{"compound": "CrCuTe4", "space_group": "P2/m", "system": "biaxial ε∥ = +3%, (100) plane", "method": "r²SCAN+rVV10", "magnetic moment per atom [μB per atom]": 0.49}
{"compound": "Na2Al2Se3S", "space_group": "P1", "method": "MS2", "conduction-band effective mass [m_0]": 0.27}
{"compound": "CdH6IrLi", "space_group": "F-43m", "method": "DFT-r2SCAN", "lowest zone-center optical phonon frequency (negative if imaginary) [cm⁻¹]": -247.5}
{"compound": "HfZrPb", "space_group": "P4/nmm", "method": "r²SCAN+SOC", "remark": "doubtful: it includes the strain energy of another functional's geometry", "formation energy per atom [eV/atom]": -0.25}
{"compound": "BaBiCaPb", "space_group": "Pmmm", "method": "MS-B86bl", "formation energy per atom [eV/atom]": -0.64}
{"compound": "CaGe2Ir2", "space_group": "I4/mmm", "method": "DFT-PBEsol", "ab-plane electron-phonon resistivity at 300 K [micro-ohm cm]": 24.47, "300 K lattice-scattering resistivity along c [micro-ohm cm]": 29.25, "electron-phonon coupling constant λ": 0.726, "conduction-electron mean free path at 300 K [nm]": 4.170}
{"compound": "C3NZr4", "space_group": "Pm-3m", "system": "in the Ti4C3N lattice", "method": "DFT (LDA)", "D(E) averaged from about 0.2 eV below to about 0.2 eV above EF [states/eV per atom]": 0.165}
{"compound": "C2Nb4PZn", "space_group": "P-6m2", "method": "optB86b-vdW", "volume per atom [Å³ per atom]": 14.0}